According to DFT (r2SCAN), a neutral P vacancy in BaFe2P2 (I4/mmm) (P-rich) has a defect formation energy of 3.76 eV.
At the DFT (r2SCAN) level, the neutral V(Ca) defect in orthorhombic CaSnO3 (Ca-rich) shows a defect formation energy of 10.40 eV.
At the DFT (r2SCAN) level, a neutral La vacancy in La2Ag2O5 (C2/m) (La-rich) shows a defect formation energy of 10.71 eV.
According to r2SCAN+rVV10, the neutral V(S) defect in Ag2SnSe2S (Cmc21, #36) (S-rich) has a defect formation energy of 1.70 eV.
At the DFT (r2SCAN) level, a neutral Ca vacancy in Ca2Si5N8 (Cc) (site 4a at 0.11 0.25 0.7, Ca-rich) shows a defect formation energy of 7.14 eV.
At the DFT (r2SCAN) level, the neutral V(B) defect in Nb7B4C4 (Immm, #71) (site 4i at 0 0 0.47, B-rich) shows a defect formation energy of 1.96 eV.
According to DFT (r2SCAN), a neutral O vacancy in RbCuO (I4/mmm) (O-rich) has a defect formation energy of 4.29 eV.
According to DFT (r2SCAN), the neutral V(Zn) defect in 54R-ZnS (site 3a at 0 0 0.81, Zn-rich) has a defect formation energy of 4.66 eV.